DFT results

Within PET-OMat-S (machine-learned potential), C1 Ge3 Pb2 Si2 in No. 42 (remark: without LO-TO splitting) is found to have an ω_max(Γ) of 767 cm^-1.
Within GGA-PBEsol, hexagonal zinc monosulfide (uniaxial [11-20] strain of +2.4%) is found to have a computed band gap of 2.07 eV. Experiment gives unstrained ZnS (2H, P63mc) a band gap of 3.91 eV (2 K, gap at Gamma).